Simulation summary

Task: estimate the r²SCAN+rVV10 result for a random alloy of Mg0.244Zn0.756Te (space group F-43m).
Answer: heat of mixing 12.7 meV/atom, interaction parameter of mixing Ω_mix 0.137 eV per shared site, ρ_calc 5.18 g/cm³ and (V − V_Vegard)/V_Vegard 0.0 %

Q: What does r2SCAN give for a random alloy of Ba2Sn0.111Zr0.889O4 (space group I4/mmm)?
A: The heat of mixing is -1.6 meV/atom, the interaction parameter of mixing Ω_mix is -0.117 eV per shared site, the ρ_calc is 6.08 g/cm³ and the (V − V_Vegard)/V_Vegard is 0.0 %.

Q: What does r²SCAN+U give for a disordered solid solution of YTi₀.₃₇₅Al₀.₆₂₅O₃ (space group Pnma, #62)?
A: The heat of mixing is 17.2 meV/atom, the interaction parameter of mixing Ω_mix is 0.367 eV per shared site, the net spin magnetic moment per atom is 0.07 μ_B/atom, the ρ_calc is 5.30 g/cm³ and the (V − V_Vegard)/V_Vegard is 0.6 %.

Q: What does r2SCAN give for a disordered solid solution of Sr₀.₂₅Ba₀.₇₅Cu₂Ga (space group R3̄m, #166)?
A: The heat of mixing is 2.8 meV/atom, the interaction parameter of mixing Ω_mix is 0.060 eV per shared site, the ρ_calc is 6.05 g/cm³ and the (V − V_Vegard)/V_Vegard is 0.2 %.

Task: estimate the r²SCAN+rVV10 result for a disordered solid solution of Ge₀.₂₃₃Y₀.₇₆₇Te (space group Imm2, #44) (remark: The cell didn't keep the structure that is given, since its atoms moved up to 2.2 Å from their sites and it was strained by 7%, so its values are those of a distorted form).
Answer: heat of mixing -121.8 meV/atom, interaction parameter of mixing Ω_mix -1.362 eV per shared site, ρ_calc 5.72 g/cm³ and (V − V_Vegard)/V_Vegard 10.0 %

Q: What does r2SCAN give for a disordered solid solution of HfZrN (50% Hf) (space group Fm3̄m, #225)?
A: The heat of mixing is -5.6 meV/atom, the interaction parameter of mixing Ω_mix is -0.045 eV per shared site, the ρ_calc is 10.45 g/cm³ and the (V − V_Vegard)/V_Vegard is 0.1 %.

Task: estimate the r²SCAN+rVV10 result for a disordered solid solution of Bi₄Ge₀.₅Sn₀.₅Te₇ (space group P3̄m1, #164).
Answer: heat of mixing 1.8 meV/atom, interaction parameter of mixing Ω_mix 0.086 eV per shared site, ρ_calc 7.43 g/cm³ and (V − V_Vegard)/V_Vegard 0.0 %

Q: What does r2SCAN give for a random alloy of Ga0.969B0.031N (space group F-43m)?
A: The heat of mixing is 27.6 meV/atom, the interaction parameter of mixing Ω_mix is 1.849 eV per shared site, the ρ_calc is 6.09 g/cm³ and the (V − V_Vegard)/V_Vegard is 0.0 %.

Task: estimate the r2SCAN result for a disordered solid solution of ZnSi(As₀.₆₂₅P₀.₃₇₅)₂ (space group I4̄2d, #122).
Answer: heat of mixing 6.9 meV/atom, interaction parameter of mixing Ω_mix 0.059 eV per shared site, ρ_calc 4.27 g/cm³ and (V − V_Vegard)/V_Vegard -0.1 %

Q: What does r2SCAN give for a disordered solid solution of Zn(Ga₀.₇₅Rh₀.₂₅)₂O₄ (space group Fd3̄m, #227)?
A: The heat of mixing is -8.3 meV/atom, the interaction parameter of mixing Ω_mix is -0.154 eV per shared site, the ρ_calc is 6.45 g/cm³ and the (V − V_Vegard)/V_Vegard is 0.0 %.

Q: What does r2SCAN give for a disordered solid solution of Sc₂S₂.₆₅Se₀.₃₅ (space group Fddd, #70)?
A: The heat of mixing is 2.8 meV/atom, the interaction parameter of mixing Ω_mix is 0.046 eV per shared site, the ρ_calc is 3.10 g/cm³ and the (V − V_Vegard)/V_Vegard is 0.0 %.

Task: estimate the r²SCAN+rVV10 result for a disordered solid solution of Ge₀.₇₃₃Ru₀.₂₆₇Te (space group R3m, #160) (remark: The cell didn't keep the structure that is given, since its atoms moved up to 1.8 Å from their sites and it was strained by 5%, so its values are those of a distorted form).
Answer: heat of mixing 3.4 meV/atom, interaction parameter of mixing Ω_mix 0.034 eV per shared site, ρ_calc 6.87 g/cm³ and (V − V_Vegard)/V_Vegard 0.2 %

Q: What does r²SCAN+rVV10 give for a disordered solid solution of Mo₀.₉₅Hf₀.₀₅Se₂ (space group R3m, #160)?
A: The heat of mixing is 15.3 meV/atom, the interaction parameter of mixing Ω_mix is 0.969 eV per shared site, the ρ_calc is 6.90 g/cm³ and the (V − V_Vegard)/V_Vegard is -0.7 %.

Q: What does r2SCAN give for a disordered solid solution of CoAl₀.₇₃₃Zr₀.₂₆₇ (space group Pm3̄m, #221)?
A: The heat of mixing is 55.6 meV/atom, the interaction parameter of mixing Ω_mix is 0.568 eV per shared site, the ρ_calc is 6.69 g/cm³ and the (V − V_Vegard)/V_Vegard is 1.2 %.

Q: What does r2SCAN give for a disordered solid solution of Nb₁.₅Ti₁.₅B₄ (space group Immm, #71)?
A: The heat of mixing is -37.1 meV/atom, the interaction parameter of mixing Ω_mix is -0.346 eV per shared site, the ρ_calc is 6.00 g/cm³ and the (V − V_Vegard)/V_Vegard is 0.0 %.

Q: What does r²SCAN+rVV10 give for a random alloy of NbS1.5Se1.5 (space group P21/m)?
A: The heat of mixing is 10.5 meV/atom, the interaction parameter of mixing Ω_mix is 0.056 eV per shared site, the ρ_calc is 5.29 g/cm³ and the (V − V_Vegard)/V_Vegard is 0.5 %.